Simulation summary

DFT (PBE) predicts that In1 N2 Sc1 (space group P4/mmm) (at 6 GPa) has a lattice constant a of 3.223 angstrom, a lattice parameter c of 4.606 angstrom, a density of 6.519 g/cc, a mean nearest-neighbour distance of 2.279 angstrom and an average of the 6 shortest interatomic distances from the In site of 2.287 angstrom.

DFT (PBEsol) gives Mn2Fe2N (space group Pmma) (remark: doubtful) a lattice constant a of 5.190 angstrom, a lattice constant b of 3.689 angstrom, a lattice parameter c of 5.208 angstrom, a density of 7.846 g/cc, a mean nearest-neighbour distance of 1.988 angstrom and a minimum first-shell distance around Mn of 1.841 angstrom.

DFT (PBEsol) predicts that As2 Mn2 Sr1 (space group P-3m1) (remark: not the ground state) has a lattice constant a of 3.948 angstrom, a lattice parameter c of 7.269 angstrom, a density of 5.879 g/cc and a mean nearest-neighbour distance of 2.505 angstrom.

DFT (PBEsol) gives C4 Mo1 Ta1 V2 (space group C2/m) a lattice constant a of 9.950 angstrom, a lattice constant b of 3.013 angstrom, a lattice parameter c of 5.257 angstrom, a density of 9.131 g/cc, a mean nearest-neighbour distance of 2.082 angstrom and an interaxial angle β in the conventional cell of 99.92 °.

Measurements on Al1 O3 Sc1 (perovskite, Pnma) at ambient pressure find a density of 4.28 g/cm³. DFT (PBEsol) gives Al1 O3 Sc1 (space group R3c) (at 6 GPa) a lattice constant a of 5.035 angstrom, a lattice parameter c of 12.91 angstrom, a density of 4.215 g/cc, a mean nearest-neighbour distance of 1.895 angstrom, a minimum first-shell distance around O of 1.859 angstrom and a largest O–ligand distance in the first coordination shell of 2.196 angstrom.

Measurements on Te (P3221) find a = 4.46 Å (trigonal) and a density of 6.25 g/cm³ (hexagonal chains, 298 K). PBE+D3(BJ) gives trigonal Te a lattice constant a of 4.315 angstrom, a lattice parameter c of 5.973 angstrom, a density of 6.600 g/cc, a mean nearest-neighbour distance of 2.915 angstrom, a minimum first-shell distance around Te of 2.915 angstrom and a largest Te–ligand distance in the first coordination shell of 2.915 angstrom.

DFT-LDA predicts that Pt3PdSi4 (space group Pm) has a lattice constant a of 5.539 angstrom, a lattice constant b of 3.571 angstrom, a lattice parameter c of 5.927 angstrom, a density of 11.39 g/cc, a mean nearest-neighbour distance of 2.413 angstrom and an interaxial angle β in the conventional cell of 90.10 °.

Experiment gives unstrained In1 O4 P1 (orthorhombic, Cmcm) a density of 4.9 g/cm³ (298 K). DFT (r2SCAN) gives In1 O4 P1 (space group Pnma) (+1.2% uniaxial strain along [010]) a lattice constant a of 8.896 angstrom, a lattice constant b of 7.010 angstrom, a lattice parameter c of 4.814 angstrom, a density of 4.641 g/cc, a mean nearest-neighbour distance of 1.621 angstrom and a minimum first-shell distance around In of 2.059 angstrom.

DFT (PBEsol) predicts that Hf1 V1 (space group P-6m2) has a lattice constant a of 3.032 angstrom, a lattice parameter c of 4.488 angstrom, a density of 10.66 g/cc, a mean nearest-neighbour distance of 2.846 angstrom, a minimum first-shell distance around V of 2.846 angstrom and a largest V–ligand distance in the first coordination shell of 3.032 angstrom.

DFT (PBEsol) gives Ba1 O4 Ru1 Sr1 (space group I4mm) (-4.5% biaxial strain in the (001) plane) a lattice constant a of 3.710 angstrom, a lattice parameter c of 13.46 angstrom, a density of 6.988 g/cc, a mean nearest-neighbour distance of 2.148 angstrom, a minimum first-shell distance around Sr of 2.628 angstrom and a largest Sr–ligand distance in the first coordination shell of 2.649 angstrom.

DFT (PBE) predicts that Co2 Ge1 La1 Si1 (space group I4mm) (-1.5% biaxial strain in the (110) plane) has a lattice constant a of 4.012 angstrom, a lattice parameter c of 10.18 angstrom, a density of 7.247 g/cc, a mean nearest-neighbour distance of 2.461 angstrom, a minimum first-shell distance around Ge of 2.364 angstrom and a largest Ge–ligand distance in the first coordination shell of 2.364 angstrom.

DFT (PBE) gives Al2 Ga1 In2 N5 (space group R3m) a lattice constant a of 3.307 angstrom, a lattice parameter c of 41.05 angstrom, a density of 5.426 g/cc and a mean nearest-neighbour distance of 1.966 angstrom.

When Ag2 Te1 (hessite, P21/c) at ambient pressure is measured, the density is 8.5 g/cm³. DFT (PBE) predicts that Ag2 Te1 (space group F-43m) (at 2 GPa) has a lattice constant a of 6.567 angstrom, a density of 8.051 g/cc, a mean nearest-neighbour distance of 2.844 angstrom, a minimum first-shell distance around Ag of 2.844 angstrom, a largest Ag–ligand distance in the first coordination shell of 2.844 angstrom and a volume change of -3.066 %.

DFT (PBE) predicts that K1 Li1 O6 Ta2 (space group Pmm2) has a lattice constant a of 4.003 angstrom, a lattice constant b of 8.002 angstrom, a lattice parameter c of 4.041 angstrom, a density of 6.464 g/cc, a mean nearest-neighbour distance of 2.033 angstrom and a minimum first-shell distance around Ta of 1.878 angstrom.

Experimentally, unstrained F1 O1 Ti1 (rutile, P42/mnm) has a density of 4.22 g/cm³ (X-ray density, X-ray cell). DFT (PBEsol) gives F1 O1 Ti1 (space group R-3m) (+0.5% biaxial strain in the (0001) plane) a lattice constant a of 3.465 angstrom, a lattice parameter c of 17.19 angstrom, a density of 4.620 g/cc, a mean nearest-neighbour distance of 2.087 angstrom, a minimum first-shell distance around O of 2.015 angstrom and a largest O–ligand distance in the first coordination shell of 2.049 angstrom.

DFT (PBEsol) gives Pb2GeS3 (space group P-3m1) (-1.2% biaxial strain in the (0001) plane) a lattice constant a of 3.977 angstrom, a lattice parameter c of 10.09 angstrom, a density of 7.011 g/cc, a mean nearest-neighbour distance of 2.812 angstrom, a minimum first-shell distance around Ge of 2.711 angstrom and a largest Ge–ligand distance in the first coordination shell of 2.711 angstrom.